Simulation summary

| crystal | symmetry | case | functional | remark | electron spin dipole-dipole part of the fine-structure parameter D [MHz] | magnitude of the transverse zero-field splitting from dipolar spin-spin coupling alone [MHz] |
|---|---|---|---|---|---|---|
| bixbyite In2O3 | Ia-3 | Ga on In's site next to N on O's site, charge +3, spin 1, on the In site with 6 O at a mean 2.19 Å, about C1 symmetry | r2SCAN on HSE06 geometries | such values missed their lab check; the ground state is unsure; not corrected for spin contamination | 32709 | 194 |